DFT results

Within r²SCAN, a (110) slab of In2Ge (space group Fm-3m) (slab thickness = 9.5 Å) is found to have an avg. NN distance r_NN of 2.910 Å, an extent of the slab's atomic coordinates along the surface normal of 7.455 Å and a minimum atomic pair distance r_min of 2.854 Å.
Within HSE06+D3, a freestanding sheet of ScSe2 (space group P-1) (2L) is found to have an avg. NN distance r_NN of 2.548 Å, a thickness d from the bottommost to the topmost atom of 8.758 Å and an average interlayer spacing of 5.554 Å.
A (010) slab of HfTiSi (space group Pnma) (slab thickness = 9.1 Å) was studied in r²SCAN, where its avg. NN distance r_NN equals 2.624 Å, its extent of the slab's atomic coordinates along the surface normal equals 7.479 Å and its minimum atomic pair distance r_min equals 2.568 Å.
A (101) slab of CsCuF3 (space group P4/mbm) (slab thickness = 11.7 Å) was studied in r²SCAN, where its avg. NN distance r_NN equals 2.099 Å, its extent of the slab's atomic coordinates along the surface normal equals 11.47 Å and its minimum atomic pair distance r_min equals 1.791 Å.
Within r²SCAN, a (110) slab of strontium hexaboride (space group Pm-3m) (slab thickness = 8.9 Å) is found to have an avg. NN distance r_NN of 1.871 Å, an extent of the slab's atomic coordinates along the surface normal of 7.608 Å and a minimum atomic pair distance r_min of 1.622 Å.
The (001) surface of In2ZrCl6 (space group C2/m) (22.9 Å film) was studied in GGA-PBEsol, where its avg. NN distance r_NN equals 2.593 Å and its minimum atomic pair distance r_min equals 2.445 Å.
A (010) slab of Ba2SrSn2Sb4 (space group C2/m) (slab thickness = 5.3 Å) was studied in r²SCAN, where its avg. NN distance r_NN equals 3.083 Å, its extent of the slab's atomic coordinates along the surface normal equals 3.209 Å and its minimum atomic pair distance r_min equals 2.851 Å.
A (010) slab of Ti5FeN6 (space group C2/m) (slab thickness = 13.4 Å) was studied in r²SCAN (remark: not the ground state), where its avg. NN distance r_NN equals 2.050 Å, its extent of the slab's atomic coordinates along the surface normal equals 12.00 Å and its minimum atomic pair distance r_min equals 1.981 Å.
A freestanding sheet of HfSn2S6 (space group P-31m) (2L) was studied in HSE06+D3, where its avg. NN distance r_NN equals 2.556 Å, its thickness d from the bottommost to the topmost atom equals 9.067 Å and its average interlayer spacing equals 6.166 Å.
Within r²SCAN, a (110) slab of CoPtZn2 (space group Fm-3m) (slab thickness = 4.2 Å) is found to have an avg. NN distance r_NN of 2.593 Å, an extent of the slab's atomic coordinates along the surface normal of 2.654 Å and a minimum atomic pair distance r_min of 2.590 Å.
The (100) surface of Ti3In (space group I4/mmm) (6.0 Å film) was studied in r²SCAN, where its avg. NN distance r_NN equals 2.821 Å, its extent of the slab's atomic coordinates along the surface normal equals 4.217 Å and its minimum atomic pair distance r_min equals 2.773 Å.
A (010) slab of ordered SnS0.5Te0.5 (space group Pmc2_1) (slab thickness = 13.8 Å) was studied in HSE, where its avg. NN distance r_NN equals 2.693 Å, its extent of the slab's atomic coordinates along the surface normal equals 12.37 Å and its minimum atomic pair distance r_min equals 2.541 Å.
Within GGA-PBEsol, the (100) surface of FePdNi (space group I4mm) (6.5 Å film) is found to have an avg. NN distance r_NN of 2.429 Å, an extent of the slab's atomic coordinates along the surface normal of 5.263 Å and a minimum atomic pair distance r_min of 2.333 Å.
A (010) slab of SrMgAgAl2 (space group Imm2) (slab thickness = 6.8 Å) was studied in r²SCAN, where its avg. NN distance r_NN equals 2.788 Å, its extent of the slab's atomic coordinates along the surface normal equals 4.925 Å and its minimum atomic pair distance r_min equals 2.547 Å.
Within GGA-PBEsol, a (10-10) slab of C14 Laves phase GdOs2 (slab thickness = 9.1 Å) is found to have an avg. NN distance r_NN of 2.666 Å, an extent of the slab's atomic coordinates along the surface normal of 7.867 Å and a minimum atomic pair distance r_min of 2.449 Å.
The (11-20) surface of SrMg2As2 (space group P-3m1) (17.6 Å film) was studied in HSE, where its avg. NN distance r_NN equals 2.748 Å, its extent of the slab's atomic coordinates along the surface normal equals 15.54 Å and its minimum atomic pair distance r_min equals 2.605 Å.